First-principles data

Q: What does DFT (PBEsol) give for B20 RuGe?
A: The volume is 14.1 Å3/atom.